Calculated properties

When dwornikite (H2NiSO5) (+2% strain applied along the [001] axis) is calculated with PBE, the maximum distance from S to its first-shell neighbors is 1.508 angstrom and the mean transverse strain ε_trans is -0.525 %.

We ran r2SCAN+D3(BJ) on SnSSe (Cm) (-2% (001) biaxial strain) and found that its maximum distance from S to its first-shell neighbors is 2.611 angstrom and its ε⊥ (normal to the (001) plane) is 1.276 %.

We ran PBEsol on Sn3S2Se (Immm) (-3% biaxial strain in the (100) plane) and found that its maximum distance from S to its first-shell neighbors is 2.873 angstrom and its ε⊥ (normal to the (100) plane) is 2.500 %.

We ran PBE on Cd7SSe2Te4 (Cm) (-0.8% (001) biaxial strain) and found that its maximum distance from S to its first-shell neighbors is 2.640 angstrom and its ε⊥ (normal to the (001) plane) is 1.043 %.